First-principles data

Calculations on an O atom (bonded to 2 In and 1 Ga; 3.17 Å from the defect) at an O vacancy holding one H (charge -1; as H on metal; the missing O was bonded to 1 In, 1 Ga and 1 Zn; nearest metals Zn at 1.6 Å, Ga at 2.1 Å, In at 2.7 Å, In at 3.6 Å and In at 3.7 Å) in amorphous InGaZnO4 of low density (5.24 g/cm³) with HSE06 on r2SCAN geometries (remark: such values missed their lab check; a learned potential made the glass; metals trap two of the electrons, and in HSE06 such forms are almost never as stable as charge +1; includes a lasting rearrangement of the glass) yield a ¹⁷O C_Q of 4.96 MHz.